Computed values

DFT-PBE run on ordered In₀.₂Ga₀.₆Al₀.₂As in Cm, no. 8 finished: lattice constant a = 7.140 Å, lattice constant b = 4.125 Å, lattice constant c = 17.02 Å
DFT-PBEsol run on AuCuBi in P4/nmm finished: lattice constant a = 4.212 Å, lattice constant c = 6.623 Å, density = 13.27 g/cm³, mean distance to the nearest neighbour = 2.709 Å, shortest distance between two atoms = 2.677 Å
DFT-PBE run on NbTaO₅ in Pmc2₁, no. 26, nitrogen at the oxygen position (N_O) (site 1 of 5), x_N = 5% finished: lattice constant a = 3.607 Å, lattice constant b = 12.03 Å, lattice constant c = 5.764 Å, mean distance from the doped site to its 2 nearest neighbours = 2.007 Å, change in volume per atom = 0.609 %
DFT-PBEsol run on SnInAgCu in P3m1, no. 156 finished: lattice constant a = 4.270 Å, lattice constant c = 5.254 Å, density = 8.106 g/cm³, mean distance to the nearest neighbour = 2.609 Å, shortest distance between two atoms = 2.581 Å
DFT-PBE run on ordered Ge₁.₅Si₁.₅N₄ in P6̄, no. 174, sulfur at the nitrogen position (S_N) (next to 3 Si), 1-in-16 replacement finished: lattice constant a = 8.135 Å, lattice constant c = 3.020 Å, mean distance from the doped site to its 3 nearest neighbours = 2.151 Å, change in volume per atom = 6.392 %
DFT-PBEsol run on Al₂NP in R3m, no. 160 finished: lattice constant a = 3.452 Å, lattice constant c = 17.46 Å, density = 2.736 g/cm³, mean distance to the nearest neighbour = 2.031 Å, shortest distance between two atoms = 1.906 Å
DFT-r2SCAN run on famatinite (Cu₃SbS₄), germanium at the antimony position (Ge_Sb), 1-in-4 replacement finished: lattice constant a = 5.332 Å, lattice constant c = 10.68 Å, mean distance from the doped site to its 4 nearest neighbours = 2.266 Å, change in volume per atom = -1.989 %
DFT-PBEsol run on stannite Cu2ZnGeS4 in I-42m finished: lattice constant a = 5.266 Å, lattice constant c = 10.56 Å, density = 4.460 g/cm³, mean distance to the nearest neighbour = 2.273 Å, mean distance from Ge to its 4 nearest neighbours = 2.268 Å [measured: a = 5.342 Å (reported as stannite, Cu/Zn disorder likely, X-ray diffraction), density = 4.354 g/cm³ (stannite, 300 K, X-ray)]
DFT-PBEsol run on ordered AlTa₀.₅Nb₀.₅O₄ in Cm, no. 8, zinc at the aluminum position (Zn_Al) (site 1 of 2), 1-in-6 replacement finished: lattice constant a = 12.30 Å, lattice constant b = 3.781 Å, lattice constant c = 6.483 Å, mean distance from the doped site to its 6 nearest neighbours = 2.032 Å, change in volume per atom = 1.536 %
DFT-PBE run on ordered Hf₀.₅Ti₀.₅B in P2₁/m, no. 11 finished: lattice constant a = 4.759 Å, lattice constant b = 3.146 Å, lattice constant c = 6.364 Å
DFT-r2SCAN run on Y5Si3 in P63/mcm finished: lattice constant a = 8.454 Å, lattice constant c = 6.398 Å [measured: a = 8.429, c = 6.352 Å (Mn5Si3 type)]
DFT-PBEsol run on SnSi3 in R3m, Bi substituting for Si (next to 4 Si), 16.7% Bi finished: lattice constant a = 4.140 Å, lattice constant c = 21.21 Å, mean distance from the doped site to its 4 nearest neighbours = 2.741 Å, change in volume per atom = 12.44 %
DFT-PBEsol run on CrTiC₂ in R3̄m, no. 166 finished: lattice constant a = 2.929 Å, lattice constant c = 14.42 Å, density = 5.759 g/cm³, mean distance to the nearest neighbour = 2.057 Å, shortest distance between two atoms = 2.038 Å
DFT-PBEsol run on ordered In₀.₅Al₀.₅Bi in P4̄m2, no. 115, gallium at the aluminum position (Ga_Al), 1-in-8 replacement finished: lattice constant a = 4.608 Å, lattice constant c = 6.573 Å, mean distance from the doped site to its 4 nearest neighbours = 2.760 Å, change in volume per atom = -0.006 %
DFT-PBE run on rock-salt LaAs in Fm-3m finished: lattice constant a = 6.192 Å, density = 5.981 g/cm³, mean distance to the nearest neighbour = 3.096 Å, shortest distance between two atoms = 3.096 Å [measured: a = 6.137 Å (NaCl type)]
DFT (LDA) run on ordered In₀.₅Ga₀.₅Sb in P3m1, no. 156 finished: lattice constant a = 4.431 Å, lattice constant c = 21.72 Å
DFT-PBEsol run on ordered Sn₀.₅Ge₀.₅ in C2/m, no. 12, silicon at the germanium position (Si_Ge), 16.7% Si-doped, under +4.5% (010) epitaxial strain finished: lattice constant a = 6.405 Å, lattice constant b = 5.085 Å, lattice constant c = 6.282 Å, mean distance from the doped site to its 8 nearest neighbours = 2.910 Å, change in volume per atom = -1.761 %
PBE+D3(BJ) run on ordered W₀.₅Mo₀.₅S₀.₅Se₁.₅ in P3m1, no. 156 finished: lattice constant a = 3.245 Å, lattice constant c = 12.60 Å
DFT-PBEsol run on GaBP₂ in P3m1, no. 156, sulfur at the phosphorus position (S_P) (next to 3 B and 1 Ga), doped at 1 in 18, biaxially strained by +0.5% in the (0001) plane finished: lattice constant a = 3.509 Å, lattice constant c = 5.893 Å, mean distance from the doped site to its 4 nearest neighbours = 2.351 Å, change in volume per atom = -0.213 %
DFT-PBEsol run on CoNiSi4 in P4/mmm finished: lattice constant a = 3.775 Å, lattice constant c = 5.324 Å
DFT-r2SCAN run on TaW3Mo2 in Cm, Zr substituting for Ta, 25% Zr finished: lattice constant a = 9.562 Å, lattice constant b = 4.522 Å, lattice constant c = 5.515 Å, mean distance from the doped site to its 8 nearest neighbours = 2.799 Å, change in volume per atom = 0.652 %
DFT-PBEsol run on ordered Zr₀.₅Hf₀.₅Si in P2₁/m, no. 11, germanium at the silicon position (Ge_Si) (next to 3 Hf, 2 Si and 4 Zr), 1-in-16 replacement finished: lattice constant a = 5.247 Å, lattice constant b = 3.770 Å, lattice constant c = 6.892 Å, mean distance from the doped site to its 9 nearest neighbours = 2.715 Å, change in volume per atom = 0.382 %
r²SCAN+D3(BJ) run on TiS3 in P21/m, Sc substituting for Ti, 12.5% Sc finished: lattice constant a = 4.999 Å, lattice constant b = 3.399 Å, lattice constant c = 8.848 Å, mean distance from the doped site to its 8 nearest neighbours = 2.625 Å, change in volume per atom = 1.460 %
PBE+D3(BJ) run on As₂Te₃ in C2/m, no. 12 finished: lattice constant a = 14.06 Å, lattice constant b = 4.035 Å, lattice constant c = 9.719 Å [measured: a = 14.4 Å (300 K, on the paper's own axes)]